Simulation summary

| Compound | Symmetry | Case | Method | Result |
|---|---|---|---|---|
| PdCu5Zn6 | Cmmm | - | r2SCAN | density of states within about 0.4 eV of the Fermi level 0.265 states/eV per atom |
| LaRh2Cu4 | I4/mmm | neutral Rh-on-Cu antisite, 28-atom cell | r2SCAN | density of states within about 0.4 eV of the Fermi level 0.749 states/eV per atom |
| Ni3Zn3Ga | R-3m | - | LDA | density of states within about 0.4 eV of the Fermi level 0.444 states/eV per atom |
| WRh3 | P63/mmc | W-site Cr (CrW), 1-in-6 replacement | r2SCAN+rVV10 | density of states within about 0.4 eV of the Fermi level 0.751 states/eV per atom; spin polarisation near the Fermi level 14.72 %; net spin moment of the cell 2.006 μB; largest spin moment on one atom 2.841 μB |